Simulation summary

Formula & System & Method & Remark & Result \\
\hline
α-cristobalite SiO$_2$(101) with a single-silanol surface concentration of 4.9 × 10¹⁴ cm⁻² & reaction O-W(NtBu)2(NMe2)* + H2O2 → O-W(NtBu)2(OOH)* + HNMe2 (co-reactant's ligand exchange; following O-H* + W(NtBu)2(NMe2)2 → O-W(NtBu)2(NMe2)* + HNMe2; the grafted W is bonded to one O of the surface), 1.63 nm² surface cell & transition-state theory on rev-vdW-DF2//r2SCAN+rVV10 & r2SCAN+rVV10 missed its lab check on barriers; the products lie above the transition state & decadic logarithm of the unimolecular rate constant (s⁻¹) for reaction of the adsorbed complex at 300 °C 7.9; decadic logarithm of the unimolecular rate constant (s⁻¹) for reaction of the adsorbed complex at 400 °C 8.5 \\
formation of 2 H* from surface-bound H$_2$ on the (211) facet of Ir with 2.2 Cp rings per nm² already adsorbed & 1.82 nm² surface supercell & optB88-vdW//rev-vdW-DF2 & the same calculation in rev-vdW-DF2 missed its lab check on clean surfaces' barriers; the saddle is mainly another motion than the bond's breaking & transition-state energy relative to the separately adsorbed products 1.12 eV \\
CH$_3$N(CH$_3$)CH$_2$CHNCH$_2$ on Al-terminated NiAl(100) & - & rev-vdW-DF2 & - & sum of net atomic Bader charges over the adsorbate -2.05 e; work function change upon adsorption at one adsorbate per 1.0 nm² -0.91 eV; wavenumber of the stiffest harmonic adsorbate mode 3022 cm-1 \\
amorphous In-Ga-Zn oxide (In:Ga:Zn = 2:1:3) & O atom (bonded to 2 In and 2 Ga; 2.36 Å from the defect) at interstitial H (charge -1; as a hydroxyl; nearest metals Zn at 2.3 Å, Zn at 2.4 Å, Ga at 2.7 Å, Zn at 2.9 Å and Ga at 3.0 Å) & r²SCAN & such values missed their lab check; a learned potential made the glass; it may ionize in a larger cell; metals trap two of the electrons, and in HSE06 such forms are almost never as stable as charge +1 & C_Q (e²qQ/h) of ¹⁷O -3.67 MHz; EFG asymmetry parameter η 0.85 \\